Within HSE06, Y4N2STeSe [P-1] (P-1 order with 80% unlike pairs) is found to have a mass density of 4.992 g/cm³, a mean nearest-neighbor separation of 2.402 angstrom, a lattice constant a of 7.036 angstrom, a b lattice parameter of 7.915 angstrom and a c of 7.992 angstrom.
Fe6PtNi [Fm-3m] (+0.75% biaxial strain in the (110) plane) was studied in PBEsol, where its mass density equals 10.33 g/cm³, its mean nearest-neighbor separation equals 2.544 angstrom, its shortest Ni–neighbor distance in the first coordination shell equals 2.544 angstrom, its longest Ni–neighbour distance in the first coordination sphere equals 2.579 angstrom and its strain along the (110) plane normal equals -1.503 %.